[HSE06] Pb4Sn4S7Se (Pm), Ga substituting for Sn (site 1 of 4), 1 in 8: calculated E_LUMO − E_HOMO = 0.000 eV
[HSE06] CsIn3 (I-4m2), Ge substituting for In (5-fold site), 5.56% Ge: calculated E_LUMO − E_HOMO = 0.000 eV